At the r²SCAN+U level, LiCoAl$_2$O$_5$ (lithium cobalt aluminum oxide) (No. 10) shows a net magnetic moment of 0.00 μB/atom.